First-principles data

formula, system, theory, remark, ¹⁷O QCC (C_Q) [MHz], η (EFG)
amorphous InGaZnO4, "O atom (of a hydroxyl; neighbours Ga at 1.96 Å (which has 4 O), Zn at 2.03 Å (4 O), Zn at 2.32 Å (4 O); H at 0.974 Å; 0.97 Å from the defect) at an O vacancy holding two H (charge +2; as one H on metal and a hydroxyl; the missing O was bonded to 1 Ga and 3 Zn; nearest metals Zn at 1.8 Å, Zn at 1.9 Å, Zn at 2.7 Å, Ga at 3.1 Å and In at 3.4 Å)", HSE06 on r²SCAN geometries, "such values missed their lab check; a learned potential made the glass; the sign means little, as η is near 1", -5.41, 0.92